Calculations on FeCaOS in Cmc21 with r2SCAN0 yield a largest spin moment on one atom of 3.334 μB.

Calculations on Sc2ZnO4 in R3m with MACE-MPA-0 (machine-learned potential) yield a bulk modulus of 147 GPa.

Calculations on Cu2NiSc3 in Cmmm (under biaxial strain of +3% in the (001) plane) with PBEsol yield a lowest optical phonon at the zone centre (negative if imaginary) of 29.55 cm⁻¹.

With PBEsol, we obtain for Ru3Sc3Ge2Si in P-62m a formation energy of -0.93 eV/atom.

With r2SCAN+D3(BJ), we obtain for SiAsH in P3m1 a formation energy of -0.03 eV/atom.

With LDA, we obtain for Sr2CaSbBr2Cl in P4/mmm a calculated band gap of 1.30 eV.

With PBEsol, we obtain for Hg4Se2STe in Pm a density of 7.936 g/cm³, a mean distance to the nearest neighbour of 2.614 Å, a lattice constant a of 7.137 Å, a lattice constant b of 4.352 Å, a lattice constant c of 7.545 Å and a β of the conventional cell of 90.01 °.

Calculations on InNi3Ag2 in R-3m with HSE06 (remark: doubtful: it includes the strain energy of another functional's geometry) yield a formation energy of 0.16 eV/atom.

Calculations on RhZnInO4 in Imma with PBEsol yield a hole mass (harmonic mean over directions) of 1.958 m_e, a shear modulus (Hill average) of 53.02 GPa, a Young's modulus (Hill average) of 143.7 GPa, a highest zone-centre vibration of the computed cell of 608.5 cm⁻¹, a Poisson's ratio (Hill average) of 0.355 and a longitudinal speed of sound in a polycrystal of 5.809 km/s.

Calculations on Hg2CdSe2Te in Imm2 with PET-OMat-S (machine-learned potential) yield a shear modulus (Hill average) of 13.44 GPa, a Young's modulus (Hill average) of 36.14 GPa, a Poisson's ratio (Hill average) of 0.345, a longitudinal speed of sound in a polycrystal of 2.889 km/s, a transverse speed of sound in a polycrystal of 1.407 km/s and an elastic Debye temperature of 147.3 K.

With HSE06, we obtain for MnPd5 in P-62m (remark: not the ground state) an elastic constant C13 of 116.0 GPa, an elastic constant C33 of 222.4 GPa, an elastic constant C44 of 43.75 GPa, a largest spin moment on one atom of 4.505 μB, a Poisson's ratio (Hill average) of 0.358 and a longitudinal speed of sound in a polycrystal of 4.527 km/s.

With PBEsol, we obtain for Cu6Tl2Se3S in Cm a formation energy of -0.18 eV/atom.